First-principles data

## CsCuCl3 [C222_1, orthorhombic], under biaxial strain of -0.5% in the (001) plane
DFT (PBEsol) results
mean electron effective mass: 3.51 electron masses

## TaGa3 [I4/mmm], on the lattice of TaAl3
DFT (PBE) results
density of states within about 0.2 eV of the Fermi level: 0.220 states/eV per atom
mean Fermi velocity: 3.628 10⁵ m/s

## TiSSe, two-dimensional structure
DFT (PBE) results
remark: doubtful
work function: 5.5 eV

## In2Ga5As7 [P1, triclinic], under biaxial strain of -1.2% in the (100) plane
PET-MAD-S 1.6 (machine-learned potential) results
energy relative to the unstrained cell: 2.488 meV/atom
mean in-plane stress, positive in tension: -1.444 GPa

## YAl3N4 [Pm-3m, cubic], in the ScAl3N4 lattice
GW (G₀W₀@PBE) results
theoretical band gap: 2.7 eV

## SnGePb14 [P-42m, tetragonal]
DFT (PBE) results
density: 7.620 g/cm³
mean distance to the nearest neighbour: 2.964 Å
lattice constant a: 6.948 Å
lattice constant c: 13.96 Å
mean distance from the Pb site to its 4 nearest neighbours: 3.029 Å

## Hf2AgCd [P4mm]
PW91 results
lowest optical phonon at the zone centre (negative if imaginary): 80.74 cm⁻¹

## FeSb2 [Pnnm, orthorhombic]
DFT (PBEsol) results
remark: doubtful
density of states within about 0.2 eV of the Fermi level: 0.457 states/eV per atom

## BaWO3 [Pm-3m]
DFT (PBEsol) results
lowest optical phonon at the zone centre (negative if imaginary): 122.2 cm⁻¹

## InAl3O6 [R3]
SevenNet-0 (machine-learned potential) results
volume: 10 Å³ per atom

## CdMg5Te6 [C2, monoclinic], uniaxial strain ∥ [010]: +2%
DFT-LDA results
volume: 26 Å³ per atom

## AgAlTe2 [I-42d], +0.75% biaxial strain in the (001) plane
DFT (PBE) results
lattice constant a: 6.457 Å
lattice constant c: 12.12 Å
density: 5.126 g/cm³
mean distance to the nearest neighbour: 2.703 Å
shortest distance from Te to its first shell of neighbours: 2.664 Å
longest distance from Te to its first shell of neighbours: 2.821 Å
observed: unstrained AgAlTe2 (chalcopyrite, I-42d): a = 6.309, c = 11.85 Å (298 K)

## Zr2HfO6 [P-3m1, trigonal], 2.5 GPa
DFT (PBE) results
theoretical smallest direct gap: 3.719 eV

## SnPb3Se4 [Pm-3m]
DFT (PBEsol) results
volume: 28 Å³ per atom

## W3MoO12 [P4/mmm, tetragonal], under biaxial strain of +1.2% in the (110) plane
DFT (PBEsol) results
energy relative to the unstrained cell: 4.991 meV/atom
mean in-plane stress, positive in tension: 5.048 GPa

## W4S7Se [Pm, monoclinic], uniaxial [010] strain of +1%, laterally clamped
GFN1-xTB (tight binding) results
mean electron effective mass: 0.61 electron masses